DFT results

Within HSE06 ΔSCF on r2SCAN geometries, an In atom (neighbours O at 2.10, 2.16, 2.17 and 2.36 Å; H at 1.85 Å; nearest metal Zn at 2.96 Å; 1.85 Å from the defect) at an O vacancy holding one H (charge -1; as H on metal; the missing O was bonded to 3 In and 1 Zn; nearest metals In at 1.7 Å, In at 2.0 Å, In at 2.3 Å, In at 3.5 Å and In at 3.9 Å) in amorphous In-Ga-Zn oxide (In:Ga:Zn = 10:1:1) (remark: not checked against measurements; a learned potential made the glass; it may ionize in a larger cell; metals trap two of the electrons, and in HSE06 such forms are almost never as stable as charge +1; without the cell's charged background, about 0.2 eV higher per unit of positive charge) is found to have an In 3d core-level binding energy shift relative to the In average in the defect-free film of 0.19 eV.
Within HSE06 ΔSCF on r2SCAN geometries, an In atom (neighbours O at 2.07, 2.11, 2.13, 2.19 and 2.27 Å; nearest metal In at 3.13 Å; 3.12 Å from the defect) at interstitial H (charge +1; as a hydroxyl; nearest metals In at 2.7 Å, In at 2.8 Å, In at 2.9 Å, In at 3.0 Å and In at 3.1 Å) in amorphous In-Ga-Zn-O (In:Ga:Zn = 4:1:1) (remark: not checked against measurements; a learned potential made the glass; includes a lasting rearrangement of the glass; without the cell's charged background, about 0.2 eV higher per unit of positive charge) is found to have an In 3d core-level binding energy shift relative to the In average in the defect-free film of -0.40 eV.
Within LAK ΔSCF on r2SCAN geometries, an In atom (with a share of the trapped electrons; neighbours O at 2.13, 2.20, 2.29 and 2.33 Å; nearest metal Zn at 2.66 Å; 1.62 Å from the defect) at an O vacancy (charge 0; the missing O was bonded to 1 In, 2 Ga and 1 Zn; nearest metals In at 1.6 Å, Zn at 2.0 Å, Ga at 2.3 Å, Ga at 2.5 Å and Ga at 2.8 Å) in amorphous InGaZnO4 (remark: not checked against measurements; a learned potential made the glass) is found to have an In 3d core-level binding energy shift relative to the In average in the defect-free film of -0.61 eV.
An In atom (neighbours O at 2.07, 2.10, 2.13 and 2.22 Å; H at 1.94 Å; nearest metal In at 3.30 Å; 1.94 Å from the defect) at an O vacancy holding two H (charge +2; as one H on metal and a hydroxyl; the missing O was bonded to 4 In; nearest metals In at 2.0 Å, In at 2.1 Å, In at 2.7 Å, In at 2.8 Å and In at 3.8 Å) in amorphous In2O3 was studied in LAK ΔSCF on r2SCAN geometries (remark: not checked against measurements; a learned potential made the glass; without the cell's charged background, about 0.2 eV higher per unit of positive charge), where its In 3d core-level binding energy shift relative to the In average in the defect-free film equals 0.47 eV.
Within HSE06 ΔSCF, an In atom (bonded to 5 O at 2.06 to 2.38 Å; 2.5 Å from the defect's centre; 0.9 Å into the bixbyite In2O3 from the interface) at an O vacancy (charge +2; 1.2 Å into the amorphous Al2O3 from the interface) in a stack of amorphous Al<sub>2</sub>O<sub>3</sub> on cubic bixbyite In<sub>2</sub>O<sub>3</sub>(001) (remark: atoms' shifts narrowly missed their lab check; one small model of the interface) is found to have an In 3d chemical shift relative to the same atom in the absence of the defect of 1.07 eV.
An In atom (neighbours O at 2.06, 2.11, 2.27, 2.30 and 2.54 Å; H at 2.04 Å; nearest metal Ga at 3.21 Å; 1.82 Å from the defect) at an O vacancy holding one H (charge +1; as H on metal; the missing O was bonded to 2 In, 1 Ga and 1 Zn; nearest metals In at 1.8 Å, Zn at 2.2 Å, Ga at 2.2 Å, In at 2.5 Å and Zn at 3.4 Å) in amorphous In-Ga-Zn oxide (In:Ga:Zn = 1:3:6) was studied in LAK ΔSCF on r2SCAN geometries (remark: not checked against measurements; a learned potential made the glass; includes a lasting rearrangement of the glass; without the cell's charged background, about 0.2 eV higher per unit of positive charge), where its In 3d core-level binding energy shift relative to the In average in the defect-free film equals 0.38 eV.
An In atom (with a share of the trapped electrons; neighbours O at 2.23, 2.37, 2.50 and 2.50 Å; nearest metal Zn at 2.98 Å; 2.7 Å from the defect) at interstitial H (charge -1; as a hydroxyl; nearest metals Zn at 2.5 Å, In at 2.7 Å, Ga at 2.8 Å, In at 2.8 Å and In at 3.0 Å) in amorphous In-Ga-Zn oxide (In:Ga:Zn = 1:3:2) was studied in r2SCAN ΔSCF (remark: not checked against measurements; a learned potential made the glass; metals trap two of the electrons, and in HSE06 such forms are almost never as stable as charge +1; includes a lasting rearrangement of the glass; without the cell's charged background, about 0.2 eV higher per unit of positive charge), where its In 3d core-level binding energy shift relative to the In average in the defect-free film equals -0.29 eV.
Within r2SCAN ΔSCF, an In atom (neighbours O at 2.08, 2.11, 2.11, 2.14 and 2.34 Å; nearest metal In at 3.30 Å; 2.76 Å from the defect) at interstitial H (charge +1; as a hydroxyl; nearest metals Ga at 2.4 Å, In at 2.7 Å, In at 2.8 Å, Ga at 2.9 Å and Zn at 3.0 Å) in amorphous In-Ga-Zn-O (In:Ga:Zn = 2:1:1) (remark: not checked against measurements; a learned potential made the glass; without the cell's charged background, about 0.2 eV higher per unit of positive charge) is found to have an In 3d core-level binding energy shift relative to the In average in the defect-free film of -0.01 eV.
Within HSE06 ΔSCF on r2SCAN geometries, an In atom (neighbours O at 2.13, 2.16, 2.17, 2.19 and 2.34 Å; H at 1.89 Å; nearest metal Ga at 3.24 Å; 1.89 Å from the defect) at interstitial H (charge -1; as H on metal; nearest metals In at 1.9 Å, In at 2.0 Å, Ga at 2.8 Å, Ga at 3.2 Å and In at 3.4 Å) in a-InGaO (In:Ga = 3:1) (remark: not checked against measurements; a learned potential made the glass; usually not the lowest form at this charge; without the cell's charged background, about 0.2 eV higher per unit of positive charge) is found to have an In 3d core-level binding energy shift relative to the In average in the defect-free film of -0.54 eV.
Within LAK ΔSCF on r2SCAN geometries, an In atom (neighbours O at 2.02, 2.09, 2.10, 2.19 and 2.29 Å; nearest metal In at 3.22 Å; 2.44 Å from the defect) at an O vacancy (charge +2; the missing O was bonded to 1 In and 2 Ga; nearest metals Ga at 2.1 Å, In at 2.4 Å, Ga at 2.6 Å, In at 3.3 Å and In at 3.3 Å) in a-InGaO (In:Ga = 2:1) (remark: not checked against measurements; a learned potential made the glass; without the cell's charged background, about 0.2 eV higher per unit of positive charge) is found to have an In 3d core-level binding energy shift relative to the In average in the defect-free film of 0.08 eV.